Calculated properties

revTPSS gives ordered Hf0.5Zr0.5PtS3Se (Cm) (remark: doubtful: it includes the strain energy of another functional's geometry) a ZrPtS3Se–HfPtS3Se mixing energy (P3m1 endmembers as reference) of 0.209 meV per atom.